According to r²SCAN, RaSn3 (P6_3/mmc) has an electrical resistivity at 300 K of 51.6 μΩ-cm.

According to GGA-PBEsol, MoAl5 (R32) has an electrical resistivity at 300 K of 19.6 μΩ-cm.

At the r²SCAN level, NTlZr2 (P6_3/mmc) shows an electrical resistivity at 300 K of 43.5 μΩ-cm.

According to r²SCAN, Be4CdPd (F-43m) has an electrical resistivity at 300 K of 9.1 μΩ-cm.

According to r²SCAN, H4PtSr2 (I4/mmm) has an electrical resistivity at 300 K of 36.6 μΩ-cm.

At the r²SCAN level, AlGaYb (P-3m1) shows an electrical resistivity at 300 K of 17.1 μΩ-cm.

According to GGA-PBEsol, PTe2Zr2 (P-3m1) has an electrical resistivity at 300 K of 50.4 μΩ-cm.

At the GGA-PBEsol level, La2Pd2Yb (Cmmm) shows an electrical resistivity at 300 K of 49.4 μΩ-cm.

At the r²SCAN level, HSiTh (Cmcm) shows an electrical resistivity at 300 K of 19.6 μΩ-cm.

At the GGA-PBEsol level, Os2TaTi (Fm-3m) shows an electrical resistivity at 300 K of 42.6 μΩ-cm.

At the r²SCAN level, Li3MgPb4 (Im-3m) shows an electrical resistivity at 300 K of 16.6 μΩ-cm.

According to r²SCAN, LuPtSn (F-43m) has an electrical resistivity at 300 K of 32.5 μΩ-cm.

At the r²SCAN level, InOSc3 (Pm-3m) shows an electrical resistivity at 300 K of 33.2 μΩ-cm.

According to r²SCAN, H2SSc2 (P6_3/mmc) has an electrical resistivity at 300 K of 27.5 μΩ-cm.

At the r²SCAN level, Be2CLaPt2 (I4/mmm) shows an electrical resistivity at 300 K of 8.1 μΩ-cm.

At the r²SCAN level, AuHf (P4/nmm) shows an electrical resistivity at 300 K of 15.9 μΩ-cm.